Simulation summary

DFT-HSE06 run on N_O-H complex near the a-SiO2/a-InGaZnO4 interface, 1.3 Å into the a-InGaZnO4 from interface 1 (remark: one site in one model; the passivant doesn't stay bonded at the defect; this method missed its lab check) finished: isotropic hyperfine coupling constant A_iso of the 14N nucleus with the most spin density, charge state +4 = 29.4 MHz
HSE06-D3(BJ)//r2SCAN+rVV10 run on SnF4(001) facet, reaction Sn(HCOO)4* → Sn vacancy + Sn(HCOO)4(g) at a top Sn atom (originally bonded to 6 F), surface area of 1.65 nm² per cell (remark: not checked against measurements; a state may be metastable) finished: energy to desorb the etch product = 3.59 eV
DFT-r2SCAN run on cubic iron monoaluminide (FeAl) (Pm-3m), pure shear stress on the (112) plane in the [-1-11] direction (remark: a lower, probably false magnetic state was set aside) finished: G (small strain) = 92 GPa
DFT-r2SCAN run on amorphous InGaZnO4 with a low mass density of 5.24 g cm⁻³, In atom (bonded to 4 O; 3.96 Å from the defect) at an O vacancy (charge +2; the missing O was bonded to 1 In, 1 Ga and 1 Zn; nearest metals Zn at 1.8 Å, In at 2.3 Å, Ga at 2.5 Å, Ga at 3.5 Å and In at 4.0 Å) (remark: such values missed their lab check, which had only other elements; a learned potential made the glass; includes a lasting rearrangement of the glass) finished: ¹¹⁵In NQCC (C_Q) = -147 MHz, ηQ = 0.35